At the DD-r²SCAN level, the (Mg_{Hf} + V_{O}) complex in monoclinic HfO2 (O site with Hf coordination number 3 and average bond distance 2.08 Å, supercell moment 0 μB for charge 0, 1 μB for charge -1, metastable atomic arrangement for charge 0) (remark: such barriers missed their lab check, and real ones can be far lower) shows a classical barrier for electron capture at charge state 0 (configuration-coordinate diagram) of 0.07 eV and a Marcus electron-capture barrier, q = 0 of 0.06 eV.